Simulation summary

We ran LAK on r²SCAN geometries on an O atom (bonded to 2 In and 2 Ga at 1.88 to 2.41 Å) in amorphous InGaZnO4 (cooled at 3 K/ps) (defect-free, quenched sample 7) (remark: such values missed their lab check; a learned potential made the glass) and found that its ¹⁷O quadrupole coupling C_Q (eQV_zz/h) is -3.84 MHz. We ran HSE06 on r²SCAN geometries on an O atom (bonded to 2 In, 1 Ga and 1 Zn; 3.24 Å from the defect) at an O vacancy holding two H (charge +2; as one H on metal and a hydroxyl; the missing O was bonded to 1 In and 2 Ga; nearest metals Ga at 2.0 Å, In at 2.0 Å, Ga at 2.5 Å, Zn at 3.5 Å and Ga at 3.5 Å) in a-In–Ga–Zn–O with cation ratio In:Ga:Zn = 2:3:1 (remark: such values missed their lab check; a learned potential made the glass; the sign means little, as η is near 1) and found that its ¹⁷O quadrupole coupling C_Q (eQV_zz/h) is -4.09 MHz.